[transition-state theory on r2SCAN+rVV10] clean (110) facet of W, reaction W-[C4H11Si]* + MoCl5 → W-MoCl4* + [C4H11Si]Cl at a full inhibitor layer of butylsilane (bound by SiH3(nBu) → SiC4H11* + ½ H2; 4.7 per nm²), surface cell area 1.48 nm², p = 10 Pa (remark: not checked against measurements; from a constrained structure, not a true saddle; the top is only an upper limit; the top may be a constrained point on the way into the layer; with estimated vibrations): log10 of the reactive sticking probability at 400 °C = -1.1